Formula & System & Theory & Remark & Reaction energy (each species adsorbed separately) [eV] \\
\hline
elementary step (CH$_3$)$_3$CN* + O* → CH$_3$C(CH$_2$)(CH$_3$)N* + OH* on Mo(110) & - & RPBE//rev-vdW-DF2 & not checked against measurements & 1.10 \\
reaction Al(hfac)(CH3)* → Al(CH3)* + hfac* on Ru(0001) & hfac: hexafluoroacetylacetonate & rev-vdW-DF2 & this method puts whole depositions too far uphill & 1.01 \\